First-principles data

r²SCAN run on PtIn2 (Fm-3m) (remark: metallic, and in good metals electrons carry most of the heat) finished: κe (Wiedemann–Franz, 300 K) = 130 W/mK, ratio of bulk to shear moduli (K/G) = 3.45, P-wave velocity VP = 3.74 km/s, transverse wave speed cT = 1.71 km/s, vm = 1.93 km/s, Debye temperature = 205 K, lower limit of lattice thermal conductivity = 0.51 W/mK
r²SCAN run on trigonal intermetallic Ni2GaAl2 (P-3m1) (remark: metallic, and in good metals electrons carry most of the heat) finished: PBEsol Wiedemann-Franz electronic thermal conductivity κel at 300 K = 130 W/mK, ratio of bulk to shear moduli (K/G) = 1.57, P-wave velocity VP = 6.78 km/s, transverse wave speed cT = 3.98 km/s, vm = 4.41 km/s, Debye temperature = 551 K, lower limit of lattice thermal conductivity = 1.4 W/mK
r²SCAN run on orthorhombic intermetallic Ca2Cu2Ga (Immm) (remark: metallic, and in good metals electrons carry most of the heat) finished: κe (Wiedemann–Franz, 300 K) = 38 W/mK, ratio of bulk to shear moduli (K/G) = 1.92, P-wave velocity VP = 4.56 km/s, transverse wave speed cT = 2.53 km/s, vm = 2.82 km/s, Debye temperature = 306 K, lower limit of lattice thermal conductivity = 0.71 W/mK
r²SCAN run on trigonal intermetallic Ni2Ga2Sn (P-3m1) (remark: metallic, and in good metals electrons carry most of the heat) finished: κe (Wiedemann–Franz, 300 K) = 65 W/mK, ratio of bulk to shear moduli (K/G) = 2.35, P-wave velocity VP = 4.86 km/s, transverse wave speed cT = 2.53 km/s, vm = 2.83 km/s, Debye temperature = 341 K, lower limit of lattice thermal conductivity = 0.90 W/mK
r²SCAN run on Mg3TiNi2 (Fd-3m) (remark: metallic, and in good metals electrons carry most of the heat) finished: κe (Wiedemann–Franz, 300 K) = 25 W/mK, ratio of bulk to shear moduli (K/G) = 1.62, P-wave velocity VP = 6.20 km/s, transverse wave speed cT = 3.61 km/s, vm = 4.00 km/s, Debye temperature = 472 K, lower limit of lattice thermal conductivity = 1.2 W/mK
r²SCAN run on B2 MgAg (Pm-3m) (remark: metallic, and in good metals electrons carry most of the heat) finished: κe (Wiedemann–Franz, 300 K) = 200 W/mK, ratio of bulk to shear moduli (K/G) = 2.20, P-wave velocity VP = 4.32 km/s, transverse wave speed cT = 2.30 km/s, vm = 2.57 km/s, Debye temperature = 292 K, lower limit of lattice thermal conductivity = 0.72 W/mK
r²SCAN run on ZrZn3 (P63/mmc) (remark: metallic, and in good metals electrons carry most of the heat) finished: κe (Wiedemann–Franz, 300 K) = 22 W/mK, ratio of bulk to shear moduli (K/G) = 2.74, P-wave velocity VP = 4.73 km/s, transverse wave speed cT = 2.34 km/s, vm = 2.63 km/s, Debye temperature = 311 K, lower limit of lattice thermal conductivity = 0.83 W/mK
r²SCAN run on B2 NiGa (remark: metallic, and in good metals electrons carry most of the heat) finished: κe (Wiedemann–Franz, 300 K) = 72 W/mK, ratio of bulk to shear moduli (K/G) = 3.52, P-wave velocity VP = 5.23 km/s, transverse wave speed cT = 2.38 km/s, vm = 2.68 km/s, Debye temperature = 349 K, lower limit of lattice thermal conductivity = 1.1 W/mK
r²SCAN run on Ca2LaY (P4mm) (remark: metallic, and in good metals electrons carry most of the heat) finished: PBEsol Wiedemann-Franz electronic thermal conductivity κel at 300 K = 7.1 W/mK, ratio of bulk to shear moduli (K/G) = 1.63, P-wave velocity VP = 3.62 km/s, transverse wave speed cT = 2.10 km/s, vm = 2.33 km/s, Debye temperature = 204 K, lower limit of lattice thermal conductivity = 0.38 W/mK
r²SCAN run on tetragonal intermetallic MoCoRu2 (P4/mmm) (remark: metallic, and in good metals electrons carry most of the heat) finished: κe (Wiedemann–Franz, 300 K) = 55 W/mK, ratio of bulk to shear moduli (K/G) = 1.85, P-wave velocity VP = 6.36 km/s, transverse wave speed cT = 3.56 km/s, vm = 3.96 km/s, Debye temperature = 499 K, lower limit of lattice thermal conductivity = 1.3 W/mK
r²SCAN run on La2MgAl (P4/mmm) (remark: metallic, and in good metals electrons carry most of the heat) finished: PBEsol Wiedemann-Franz electronic thermal conductivity κel at 300 K = 7.3 W/mK, ratio of bulk to shear moduli (K/G) = 1.85, P-wave velocity VP = 3.86 km/s, transverse wave speed cT = 2.16 km/s, vm = 2.40 km/s, Debye temperature = 231 K, lower limit of lattice thermal conductivity = 0.48 W/mK
r²SCAN run on Heusler ScCu2Ga (remark: metallic, and in good metals electrons carry most of the heat) finished: κe (Wiedemann–Franz, 300 K) = 42 W/mK, ratio of bulk to shear moduli (K/G) = 2.60, P-wave velocity VP = 5.09 km/s, transverse wave speed cT = 2.57 km/s, vm = 2.88 km/s, Debye temperature = 352 K, lower limit of lattice thermal conductivity = 0.96 W/mK
r²SCAN run on tetragonal Ti6CN2 (P4_2/mnm) (remark: metallic, and in good metals electrons carry most of the heat) finished: κe (Wiedemann–Franz, 300 K) = 25 W/mK, ratio of bulk to shear moduli (K/G) = 1.60, P-wave velocity VP = 8.92 km/s, transverse wave speed cT = 5.21 km/s, vm = 5.77 km/s, Debye temperature = 740 K, lower limit of lattice thermal conductivity = 2.0 W/mK
r²SCAN run on Hf6ON2 (P-31m) (remark: metallic, and in good metals electrons carry most of the heat) finished: κe (Wiedemann–Franz, 300 K) = 17 W/mK, ratio of bulk to shear moduli (K/G) = 1.71, P-wave velocity VP = 5.00 km/s, transverse wave speed cT = 2.86 km/s, vm = 3.18 km/s, Debye temperature = 382 K, lower limit of lattice thermal conductivity = 0.97 W/mK
r²SCAN run on Ti4CN3 (R-3m) (remark: metallic, and in good metals electrons carry most of the heat) finished: κe (Wiedemann–Franz, 300 K) = 40 W/mK, ratio of bulk to shear moduli (K/G) = 1.40, P-wave velocity VP = 10.3 km/s, transverse wave speed cT = 6.23 km/s, vm = 6.89 km/s, Debye temperature = 964 K, lower limit of lattice thermal conductivity = 2.8 W/mK
r²SCAN run on tetragonal intermetallic MnFeNi6 (P4/mmm) (remark: metallic, and in good metals electrons carry most of the heat) finished: PBEsol Wiedemann-Franz electronic thermal conductivity κel at 300 K = 240 W/mK, ratio of bulk to shear moduli (K/G) = 1.91, P-wave velocity VP = 6.26 km/s, transverse wave speed cT = 3.48 km/s, vm = 3.87 km/s, Debye temperature = 518 K, lower limit of lattice thermal conductivity = 1.5 W/mK